Crystal, Space group, System, Theory, Average outward breathing displacement of the defect's nearest neighbours [Å], Largest displacement magnitude among host-lattice atoms [Å]
ordered Sn₀.₂Si₀.₈C, R3m, "neutral Si vacancy (V_Si) (site 1 of 4), 40-atom cell", PBEsol, 0.238, 0.369
Be₄TeO₇, F4̄3m, "neutral Te vacancy (V_Te), 48-atom cell", PBEsol, 0.153, 0.293
ScIn₃AlN₅, R3m, "neutral N vacancy (V_N) (site 2 of 5), 30-atom cell", r²SCAN, -0.112, 0.128
ordered In₀.₅Al₀.₅Sb, P3m1, "neutral In-on-Sb antisite (In_Sb) (next to 1 Al and 3 In), 36-atom cell", PBEsol, -0.031, 0.192
In₂GaB₃N₃P₃, P31m, "neutral Ga-on-In antisite (Ga_In), 36-atom cell", PBE, -0.129, 0.130
TiNb₂AlC₂, P3m1, "neutral Nb vacancy (V_Nb) (site 1 of 4), 48-atom cell", PBEsol, -0.025, 0.090
PbGe₃, P4̄m2, "neutral Ge vacancy (V_Ge) (next to 4 Ge), 32-atom cell", PBE, -0.582, 0.627
Sn₂GeSSe₅, P1, "neutral Se-on-Ge antisite (Se_Ge), 36-atom cell", PBE+D3(BJ), 0.076, 0.100